{"compound": "SiH2I2/m-ZrO2(-111) (clean surface)", "system": "adsorbed without dissociation, 0.75/nm²", "method": "rev-vdW-DF2//r2SCAN+rVV10", "remark": "not checked against measurements; partly dissociated, with a bond stretched by over 18%; at best metastable, as a reacted form is lower in r2SCAN+rVV10", "adsorption energy (negative if bound) [eV]": -1.57}
{"compound": "gas-phase reaction [GaH2(OEt)]2 → 2 GaH2(OEt)", "method": "a collision-limit estimate on CCSD(T)//PBE0-D3(BJ)", "remark": "not checked against measurements", "log10 of an upper bound on the high-pressure rate constant in s⁻¹ (200 °C)": -1.6, "log10 of an upper bound on the high-pressure rate constant in s⁻¹ (300 °C)": 2.2, "log10 of an upper bound on the high-pressure rate constant in s⁻¹ (400 °C)": 4.8}
{"compound": "low quartz (silica)", "system": "substitutional N on the O site neighboring the H interstitial, lowest-energy configuration for each charge state", "method": "DFT-HSE06", "remark": "the supercell may bias an open shell's anisotropy; not checked against measurements", "lowest principal value of the elastic dipole (positive if it expands the crystal) (charge +1, Fermi level at the valence band top) [eV]": -0.9, "middle principal value of the elastic dipole (positive if it expands the crystal) (charge +1, Fermi level at the valence band top) [eV]": 0.0, "highest principal value of the elastic dipole (positive if it expands the crystal) (charge +1, Fermi level at the valence band top) [eV]": 2.7}
{"compound": "rock-salt magnesium oxide", "system": "substitutional In on the Mg site, charge state +1", "method": "DFT-r2SCAN", "distance from In to O (the 6 nearest O) [Å]": 2.14, "stretching force constant between In and O (the 6 nearest O) [eV/Å²]": 6.7}
{"compound": "low-density amorphous InGaZnO4 (5.24 g/cm³)", "system": "O atom (of a hydroxyl; neighbours In at 2.13 Å (which has 5 O), In at 2.19 Å (6 O); H at 0.987 Å; 0.99 Å from the defect) at interstitial H (charge +1; as a hydroxyl; nearest metals In at 2.6 Å, In at 2.6 Å, In at 2.9 Å, Ga at 3.1 Å and In at 3.1 Å)", "method": "LAK ΔSCF on r2SCAN geometries", "remark": "a learned potential made the glass; without the cell's charged background, about 0.2 eV higher per unit of positive charge", "core-level O 1s binding-energy shift (relative to its element's mean in the defect-free film) [eV]": 1.11}
{"compound": "Mo(CO)6 adsorption complex on hydroxylated rutile SnO2(110) (4.7 terminal OH/nm², 4.7 bridging OH/nm²)", "system": "adsorbed without dissociation, 0.78/nm²", "method": "r2SCAN+rVV10", "deformation energy of the surface [eV]": 0.02, "deformation energy of the adsorbate [eV]": 0.06, "interaction energy of the deformed adsorbate and surface [eV]": -0.53, "nonlocal dispersion term of the adsorption energy [eV]": -0.40}
{"compound": "Ti solute at the fcc Cu Σ5 (001) twist grain boundary", "system": "most stable solute configuration, Γ = 1/0.64 atoms/nm²", "method": "DFT-r2SCAN", "shortest Ti-Cu distance from the solute [Å]": 2.64, "Bader charge of the Ti solute [e]": 1.40, "Hirshfeld magnetic moment of the Ti solute [μB]": 0.42, "Voronoi volume of the Ti solute [Å³]": 13.7}
{"compound": "polar orthorhombic (Pca2_1) HfO2, W on 12.5% of cation sites, compensating cation vacancies on 6.25% of cation sites", "system": "cell and ions relaxed to zero stress, single Hf26W4O64 SQS cell", "method": "r2SCAN+rVV10", "mean Bader charge of W [e]": 3.09, "mean Bader charge of Hf [e]": 2.73, "mean Bader charge of O [e]": -1.30}
{"compound": "gas-phase dissociation SiCl3(StBu)⁻ (in loosely held pieces) → SiCl3 + StBu⁻", "method": "ωB97M-V//ωB97X-D3(BJ)", "remark": "not checked against measurements", "dissociation energy at 0 K [eV]": 2.85}
{"compound": "wurtzite CoO(0001) with 5.7 bridging OH per nm² (a model of native cobalt oxide)", "system": "reaction Hacac → acac* + H* (by O-H scission; Hacac = acetylacetone (enol)), slab cell with a surface area of 1.40 nm²", "method": "optB88-vdW//r2SCAN+rVV10", "remark": "not checked against measurements; this method nearly closes the oxide's gap", "reaction energy (from the separated reactants to the adsorbed products) [eV]": -1.72}
{"compound": "gas-phase dissociation HfMeCl3⁺ → HfMeCl2⁺ + Cl", "method": "ωB97M-V//ωB97X-D3(BJ)", "remark": "not checked against measurements", "dissociation energy at 0 K [eV]": 2.86}
{"compound": "gas-phase dissociative electron attachment e⁻ + HfCp(OMe)2 → Hf(OMe)2⁻ + Cp", "method": "ωB97M-V//ωB97X-D3(BJ)", "remark": "not checked against measurements", "thermochemical threshold energy at 0 K [eV]": 3.98}